DFT results

1. orthorhombic Ca2RuP4 [Pbca]: DFT (r2SCAN) conduction-band density-of-states effective mass 0.92 m₀, N_c at 300 K 2.2e+19 cm^-3, energy of the next conduction band above the lowest one 0.61 eV, hole mass 1.1 m₀, valence-band density-of-states effective mass 2.2 m₀, VB effective density of states at 300 K 8.4e+19 cm^-3
2. rhombohedral La6US12 [R-3]: r2SCAN+rVV10 conduction-band density-of-states effective mass 21 m₀, N_c at 300 K 2.4e+21 cm^-3, energy of the next conduction band above the lowest one 0.33 eV, hole mass 4.9 m₀, valence-band density-of-states effective mass 11 m₀, VB effective density of states at 300 K 9.8e+20 cm^-3
3. NaLaIn2Cl6 [R3]: r2SCAN+rVV10 conduction-band density-of-states effective mass 13 m₀, N_c at 300 K 1.2e+21 cm^-3, energy of the next conduction band above the lowest one 0.01 eV, hole mass 3.8 m₀, valence-band density-of-states effective mass 9.0 m₀, VB effective density of states at 300 K 6.7e+20 cm^-3
4. K2TcI2Cl4 [C2/m]: r2SCAN+rVV10 conduction-band density-of-states effective mass 4.0 m₀, N_c at 300 K 2e+20 cm^-3, energy separation to the next conduction band of the same spin 0.01 eV, hole mass 3.1 m₀, valence-band density-of-states effective mass 3.6 m₀, VB effective density of states at 300 K 1.7e+20 cm^-3